DFT results

With r²SCAN, we obtain for Ta3W4Nb in Pmm2, no. 25 an e-ph coupling constant of 0.951 and an electronic MFP λe (T = 300 K) of 2.022 nm. With r²SCAN, we obtain for MoVW2 in F-43m, no. 216 an e-ph coupling constant of 0.205 and an electronic MFP λe (T = 300 K) of 20.87 nm. Calculations on Zr2MoAu in Fm-3m, no. 225 (constrained to the Ti2MoAu lattice) with r²SCAN yield an e-ph coupling constant of 0.427 and an electronic MFP λe (T = 300 K) of 6.052 nm. With r²SCAN, we obtain for TaRhRu2 in I-4m2, no. 119 (constrained to the TaRhCu2 lattice) (remark: doubtful) an e-ph coupling constant of 0.517. With r²SCAN, we obtain for TiAg2In in Fm-3m, no. 225 an e-ph coupling constant of 0.336 and an electronic MFP λe (T = 300 K) of 5.166 nm. With PBEsol, we obtain for VHf2NbC4 in Cmmm, no. 65 (constrained to the VTa2NbC4 lattice) an e-ph coupling constant of 0.738 and an electronic MFP λe (T = 300 K) of 4.098 nm. When V (Im-3m) is measured, the electron–phonon coupling constant is 0.6 (empirical, from tunnelling or Tc measurements). With r²SCAN, we obtain for bcc V (remark: doubtful) an e-ph coupling constant of 1.914 and an electronic MFP λe (T = 300 K) of 1.332 nm. With r²SCAN, we obtain for CaPdGa2Si in Imm2, no. 44 an e-ph coupling constant of 0.346 and an electronic MFP λe (T = 300 K) of 10.50 nm. Calculations on Nb6IrSn in Pm-3, no. 200 with r²SCAN (remark: doubtful) yield an e-ph coupling constant of 1.411 and an electronic MFP λe (T = 300 K) of 1.190 nm. Calculations on CaYPt2 in Fm-3m, no. 225 with r²SCAN yield an e-ph coupling constant of 0.229 and an electronic MFP λe (T = 300 K) of 16.57 nm. Calculations on Cu2STe in P-4m2, no. 115 (+2.4% biaxial strain parallel to (100)) with PBEsol yield an e-ph coupling constant of 0.556 and an electronic MFP λe (T = 300 K) of 5.587 nm. Calculations on Mo6RuCo in Pm-3, no. 200 (constrained to the V6RuCo lattice) with PBEsol (remark: doubtful) yield an e-ph coupling constant of 1.505 and an electronic MFP λe (T = 300 K) of 1.362 nm. Calculations on TaTiGeSi3 in C2 with r²SCAN yield an e-ph coupling constant of 0.203 and an electronic MFP λe (T = 300 K) of 18.93 nm. Calculations on fluorite-type LaH2 (+1% biaxial strain parallel to (110)) with PBEsol yield an e-ph coupling constant of 0.196 and an electronic MFP λe (T = 300 K) of 10.56 nm. Calculations on ScNiSn in F-43m with r²SCAN yield an e-ph coupling constant of 0.542 and an electronic MFP λe (T = 300 K) of 3.393 nm. Calculations on LiPdP in F-43m, no. 216 with r²SCAN yield an e-ph coupling constant of 0.730 and an electronic MFP λe (T = 300 K) of 4.779 nm. With r²SCAN, we obtain for Zr3CN2 in Cm, no. 8 an e-ph coupling constant of 1.010 and an electronic MFP λe (T = 300 K) of 2.155 nm. Calculations on Hf2TiZrN4 in P2/m (on the lattice of Hf2TiNbN4) with PBEsol yield an e-ph coupling constant of 0.666 and an electronic MFP λe (T = 300 K) of 5.225 nm. With PBEsol, we obtain for Cd3Cu in Pmm2, no. 25 (constrained to the Ag3Cu lattice) an e-ph coupling constant of 0.197 and an electronic MFP λe (T = 300 K) of 30.50 nm. With r²SCAN, we obtain for TaNi4Cu in F-43m, no. 216 an e-ph coupling constant of 0.267 and an electronic MFP λe (T = 300 K) of 5.048 nm. Calculations on Mg6AlSn in Amm2, no. 38 with PBEsol yield an e-ph coupling constant of 0.427 and an electronic MFP λe (T = 300 K) of 10.98 nm. With r²SCAN, we obtain for Nb5Ge in Cmmm, no. 65 an e-ph coupling constant of 0.569 and an electronic MFP λe (T = 300 K) of 3.340 nm. With r²SCAN, we obtain for AgAl7 in Pmmm, no. 47 an e-ph coupling constant of 0.478 and an electronic MFP λe (T = 300 K) of 15.00 nm. With r²SCAN, we obtain for V2WGe2Si4 in C222, no. 21 an e-ph coupling constant of 0.275 and an electronic MFP λe (T = 300 K) of 7.435 nm.